Calculated properties

According to DFT (r2SCAN), strontium hydroxide bromide (space group #12) has a per-atom electron population of the occupied O(2p) states of 5.2, an occupied O 2p band center relative to the valence band maximum of -1.60 eV, a per-atom electron population of the occupied H(1s) states of 0.3, an occupied H 1s band center relative to the valence band maximum of -4.39 eV, a per-atom electron population of the occupied Br(4p) states of 5.8 and an occupied Br 4p band center relative to the valence band maximum of -0.93 eV. At the DFT (r2SCAN) level, Ba2Pd3PtSn4 (space group P-4m2) shows a bare conduction-electron plasma energy Ep of 4.37 eV, a minimum Drude plasma frequency over polarization directions of 2.73 eV, a lowest plasmon energy ħω_pl of 11.35 eV, a −Re(ε)/Im(ε) at a wavelength of 633 nm of 0.73, a total solar absorptance of an opaque surface of 37 % and a T_lum (film thickness 10 nm) of 42 %.